First-principles data

- (110) tetragonal WGe2 surface (I4/mmm, #139): DFT (r2SCAN) workfunction 4.3 eV
- orthorhombic Ca3PtZn2 (Pnma, #62): DFT (r2SCAN) average volume per atom 26 Å³/atom
- LiBS3 (P21/c): r²SCAN+rVV10 bulk modulus B 28 GPa
- CuAl2-type Fe2B: DFT (r2SCAN) net spin moment 1.6 Bohr magnetons per atom; vs experiment: saturation moment per atom 1.27 μB (extrapolated to 0 K)